Calculated properties

Task: estimate the optB88-vdW result for the (110) MoV5 surface (C2/m) (11.0 Å thin film) (remark: doubtful: it includes the strain energy of another functional's geometry).
Answer: surface energy γ 2.89 J m⁻²

Q: What does PET-MAD-S 1.6 (machine-learned potential) give for the (001) Ga2NTi3 surface (P4132) (8.5 Å thin film)?
A: The surface energy γ is 2.11 J m⁻².